Calculated properties

DFT-PBEsol predicts that the Mg₃RhCu₂(110) surface (#123) (8.9-Å-thick slab) has a computed band gap of 0.00 eV.
optB88-vdW gives the MoGeSi(101) surface (#129) (12.4-Å-thick slab) a computed band gap of 0.00 eV.
DFT-HSE06 gives a (100) film of Ni2AuZn (about 8 Å thick (on the ordered crystal's own axes), with Cu for the outermost Au) a computed band gap of 0.00 eV.
DFT-HSE06 gives Mo8CP3 (P422) a computed band gap of 0.00 eV.
HISS predicts that the Hf₃ZrIn₃(0001) surface (#176) (12.5-Å-thick slab) has a computed band gap of 0.00 eV.
HISS+SOC predicts that the In₅PAs₂Sb₂(100) surface (#44) (6.6-Å-thick slab) has a computed band gap of 1.00 eV.
DFT-r2SCAN predicts that Ag₃PSe₄ (#121) has a computed band gap of 0.61 eV.
DFT-HSE06 predicts that Mg4Ag3Al (P4/mmm) has a computed band gap of 0.00 eV.